Simulation summary

At the PBEsol ΔSCF on r2SCAN+rVV10 geometries level, a surface Ti atom (bonded to 5 N, and to O of the adsorbate; level with the adsorbate-free surface's top heavy atom; one of 2 alike) beside reacted BuPO3H2 (split into C4H10O3P (on Ti) and H (on Ti)) on bare (100) face of TiN (surface coverage 0.56 nm⁻²) (remark: its lab check passed, but had no case like this; other products may be lower) shows a Ti 2p3/2 relative binding energy (substrate line set to zero) of 0.45 eV.

At the PBEsol ΔSCF on r2SCAN+rVV10 geometries level, a Ti atom (in F2HOTi; bonded to 2 F and O, and to 2 O of the surface) of the adsorbed product of the step O-TiF3* + H2O → O-TiF2(OH)* + HF (earlier: TiF4 binds at O-H and loses F as HF) on hydroxylated anatase TiO2(001), with 4.7 terminal OH per nm² (coverage 0.78 per nm²) (remark: its lab check passed, but had no case like this; the real surface's full reconstruction is left out; the product may have lower forms; less sure, as electrons probably drifted into a level that the hole pulls down; less sure for a transition metal in a compound) shows a Ti 2p3/2 relative binding energy (substrate line set to zero) of 0.37 eV.

According to PBEsol ΔSCF on r2SCAN+rVV10 geometries, a surface Ti atom (bonded to 8 Si, and to Cl of the adsorbate; 0.1 Å above the adsorbate-free surface's top heavy atom; one of 3 alike) beside reacted WCl6 (split into Cl3W (on Si and Ti) and 3 × Cl (on Ti)) on bare C54-TiSi2(001) (coverage 0.64 per nm²) (remark: its lab check passed, but had no case like this; the thin slab distorts; the surface is metastable, as it has a lower form; other products may be lower) has a Ti 2p3/2 relative binding energy (substrate line set to zero) of 0.82 eV.

At the r2SCAN ΔSCF on r2SCAN+rVV10 geometries level, a Ti atom (bonded to 4 F, and to 2 O of the surface) of intact adsorbed TiF4 on α-quartz SiO2(0001) with 9.7 geminal silanols per nm² (coverage 0.70 per nm²) (remark: not checked against measurements; less sure, as electrons probably drifted into a level that the hole pulls down; less sure for a transition metal in a compound) shows a ΔBE(Ti 2p3/2) vs. gas-phase TiF4 (reference Ti bonded to 4 F) of -2.15 eV and a final-state component ΔE_final of the Ti 2p3/2 shift from Ti bonded to 4 F in TiF4 gas of -1.44 eV.